First-principles data

At the transition-state theory on r²SCAN+rVV10 level, the reaction EtSH → C2H5S* + H* (by C-H scission; EtSH = ethanethiol) on bare Ru(0001) (1.01 nm² cell, gas at 10 Pa) (remark: this method missed its lab check on sticking probabilities; a lower path may exist; with estimated vibrations) shows a log10 of the prefactor of the reaction from the adsorbed state in s⁻¹ (250 °C) of 12.5 and a log10 of the rate constant of the reaction from the adsorbed state in s⁻¹ (250 °C) of 7.9.